Calculated properties

HSE06 hybrid DFT predicts that N substituting for O next to Zr substituting for Hf in ferroelectric orthorhombic hafnium oxide (charge 0, spin 1/2, on the O site with 3 Hf at a mean 2.10 Å, about C1 symmetry, nucleus: O with 1 Zr at 2.04 Å and 2 Hf at 2.13 to 2.16 Å, 2.68 Å from the atom with the most spin) (remark: the electron may be partly the host's own) has a p-orbital spin population in the atom's PAW sphere of 0.034 electrons.